{"compound": "ordered Hf0.5Zr0.5O2", "space_group": "Pc", "system": "point defect H_i, polar orthorhombic phase, Hf and Zr in alternate (001) planes, charge 0, spin 1/2, about C1 symmetry, nucleus: Zr with 7 O at 2.10 to 2.29 Å and 1 H at 2.56 Å, with the most spin", "method": "r2SCAN on HSE06 geometries", "remark": "hardly checked against measurements for such a metal; this charge is never the stable one; much of the isotropic part may be the PAW potential's error; the isotropic part is numerically unsure by about 3 MHz; the orbital term is left out, and may be large; the isotropic part lacks core polarization; in a test radical the isotropic part was over 25% off the all-electron value", "⁹¹Zr isotropic hyperfine coupling constant [MHz]": 34.0}